Simulation summary

We ran DFT (PBEsol) on a neutral Au-on-Cu antisite in AuCu2Zn (P4/mmm) (32-atom cell) and found that its density of states within about 0.4 eV of the Fermi level is 0.304 states/eV per atom.
We ran r2SCAN+rVV10 on the (010) face of Rh2Ni intermetallic (Pmmn, No. 59) (9.2 Å thick film) and found that its density of states within about 0.2 eV of the Fermi level is 1.439 states/eV per atom, its spin polarisation near the Fermi level is -14.33 % and its largest spin moment on one atom is 0.932 μB.